Simulation summary

ωB97M(2)//PBE0-D3(BJ) run on gas-phase reaction ZnH(OMe) → ZnH + OMe (remark: not checked against measurements) finished: BDE_298 = 367.7 kJ mol⁻¹
LAK on r2SCAN geometries run on a-In–Ga–Zn–O with cation ratio In:Ga:Zn = 1:2:1, Ga atom (bonded to 4 O; 3.02 Å from the defect) at interstitial H (charge +1; as a hydroxyl; nearest metals In at 2.5 Å, Ga at 2.5 Å, In at 2.6 Å, Ga at 3.0 Å and Ga at 3.0 Å) (remark: such values missed their lab check; a learned potential made the glass; includes a lasting rearrangement of the glass) finished: nuclear quadrupole coupling constant C_Q of ⁷¹Ga = 13.2 MHz
r²SCAN run on polar orthorhombic (Pca21) ZrO2 with Er on 18.8% of the cation sites and compensating vacancies on 4.69% of the O sites, stress-free, one quasi-random Zr26Er6O61 cell (remark: not checked against measurements; the polar phase is strongly distorted; a more distorted form of the stress-free polar phase is lower) finished: tr(ε∞)/3 = 4.79
r2SCAN+rVV10 run on α-cristobalite SiO2(101) with 4.9 single silanols per nm², band of the bend of OH bonded to Si (mixed with the motion of the slab's own bonds; one mode per cell) at the reacting site before the step O-MoCl4* + H2O → O-MoCl3(OH)* + HCl (earlier: MoCl5 binds at O-H and loses Cl as HCl), 1.6 nm² cell (remark: not checked against measurements) finished: out-of-plane IR intensity per cell = 1.4 km/mol
PBEsol ΔSCF on r2SCAN+rVV10 geometries run on pristine CoSi2(111) terminated by a complete Si–Co–Si triple layer, C atom (bonded to 3 H and C; one of 4 alike) of intact adsorbed Hf(NEtMe)4, at a coverage of 0.91/nm² (remark: its lab check passed, but had no case like this; the hole is probably overscreened in this small cell) finished: C 1s binding energy (referenced to the Fermi level, calibrated to one measured line) = 285.40 eV
transition-state theory on ωB97M(2)//PBE0-D3(BJ) run on gas-phase reaction GaH2(NHMe) → GaH3 + HN=CH2 (remark: not checked against measurements) finished: log10 of the high-pressure-limit rate constant in s⁻¹ at 200 °C = -5.5, log10 of the high-pressure-limit rate constant in s⁻¹ at 300 °C = -2.3, log10 of the high-pressure-limit rate constant in s⁻¹ at 400 °C = 0.0
r²SCAN run on polar orthorhombic (Pca21) ZrO2 with Mg on 3.12% of the cation sites and compensating vacancies on 1.56% of the O sites, (001)-oriented film at -3% epitaxial strain, biaxial, one Zr31MgO63 special quasirandom structure, uniform switching in which polar layers become spacers and vice versa (remark: not checked against measurements) finished: polarization switching barrier = 51.7 meV per formula unit, E_reversed − E_initial (dopants fixed in place) = 28.6 meV per formula unit, spontaneous polarisation along c, taken as half the switched charge = 57.9 μC/cm²
ωB97X-D3(BJ) run on gas-phase reaction of NbCl5 with HN(CH3)2 to form Nb(N(CH3)2)Cl4 by proton transfer and HCl elimination finished: distance between the Nb and Cl atoms of the reacting bond in the first reactant = 2.30 Å, Mayer's bond order for the reacting niobium-chlorine bond in the first-listed reactant = 1.13, Hirshfeld stockholder charge of the first reactant's niobium atom = 0.74 e, separation between the H and N atoms of the second reactant's reacting bond = 1.01 Å, MBO(H–N) for the reacting bond in the second reactant = 0.98